When SrPdZnGe2 (strontium palladium zinc germanide) (I-4m2, tetragonal) is calculated with PBE+SOC, the D(E) averaged from about 0.2 eV below to about 0.2 eV above E_F is 0.347 states/eV per atom. We ran PBEsol on GaVCSn (P3m1, trigonal) (remark: doubtful: it includes the strain energy of another functional's geometry) and found that its formation energy from the elements is 0.5 eV/atom. We ran PET-OMat-S (machine-learned potential) on ordered Ga0.5Al1.5BN3 (P31m, trigonal) and found that its arithmetic mean of the Voigt and Reuss shear moduli is 137.1 GPa, its E_VRH is 341.9 GPa, its elastic tensor component C11 is 414.8 GPa, its elastic tensor component C12 is 142.4 GPa, its elastic tensor component C13 is 103.3 GPa and its elastic tensor component C33 is 498.8 GPa. When CrN (chromium nitride) (P-6m2, hexagonal) (+3.38% shear strain between [1-100] and [11-20]) is calculated with rev-vdW-DF2, the computed band gap is 0.0 eV. We ran PBEsol on cubic BaSnO3 (Pm-3m, cubic) (+2% biaxial strain in the (111) plane, other dimensions held) and found that its strain energy E_s is 11.79 meV/atom and its mean in-plane stress (negative in compression) is 6.646 GPa. We ran r2SCAN on ordered Ta0.4Nb0.6N (C2/m, monoclinic) (at 12 GPa) and found that its computed band gap is 0.0 eV. When Cd2ZnS2Se (Imm2, orthorhombic) is calculated with PBE, the d_max from Se to its first coordination shell is 2.656 Å. We ran LDA on Mg3GaAlO6 (R3m) (+1.5% uniaxial strain along [0001]) and found that its computed lowest direct band-gap energy E_dir is 3.062 eV.